Calculated properties

Calculations on the reaction O-H* + Ru(tmm)(CO)3 → O-Ru(CO)3(tmm·H)* (Ru(tmm)(CO)3 = tricarbonyl(trimethylenemethane)ruthenium) at a full inhibitor layer of (dimethylamino)trimethylsilane (bound by SiMe3(NMe2) + H* → SiC3H9* + C2H7N; 3.4 per nm²) on amorphous InGaZnO4 surface with an OH density of 6.9 nm⁻² (1.16 nm² supercell, gas pressure 10 Pa) with transition-state theory on optB88-vdW//r2SCAN+rVV10 (remark: not checked against measurements; a surface atom is drawn up, over an unknown barrier; from a constrained structure, not a true saddle; one patch of a glass that a learned potential made; the slab has a lower form; with estimated vibrations) yield an Arrhenius activation energy of the reaction from the adsorbed state at 250 °C of 3.20 eV, a lg(k/s⁻¹) for the reaction starting from the adsorbed state, 250 °C of -18.0 and a lg of the reactive collision probability at the surface at 250 °C of -31.2.